Calculated properties

formula & space group & theory & result \\
\hline
orthorhombic Y$_{7}$AgS$_{5}$ & Cmcm, No. 63 & r²SCAN & mean net atomic charge of Ag from Bader analysis -2.39 e; mean net atomic charge of Y from Bader analysis 1.59 e; mean net atomic charge of S from Bader analysis -1.73 e \\
monoclinic Pd$_{5}$Si & C2/m, No. 12 & r²SCAN & mean net atomic charge of Pd from Bader analysis -0.20 e; mean net atomic charge of Si from Bader analysis 1.01 e \\
tetragonal Au$_{2}$Zn$_{2}$In & P4/mbm, No. 127 & r²SCAN & mean net atomic charge of Au from Bader analysis -0.73 e; mean net atomic charge of Zn from Bader analysis 0.51 e; mean net atomic charge of In from Bader analysis 0.46 e \\
ScZr3Co2 & Pmc21 & r²SCAN & mean net atomic charge of Sc from Bader analysis 1.41 e; mean net atomic charge of Zr from Bader analysis 0.82 e; mean net atomic charge of Co from Bader analysis -1.94 e \\